At the LDA level, Co4NiSi10 [Immm] (at 2 GPa) shows a V/N of 12 A^3/atom.
According to GFN1-xTB (tight binding), ordered In0.5Al0.5P [P3m1] (biaxially strained by +1% in the (0001) plane) has a strain energy of 1.778 meV atom⁻¹ and a mean in-plane normal stress in the tension-positive convention of 1.266 GPa.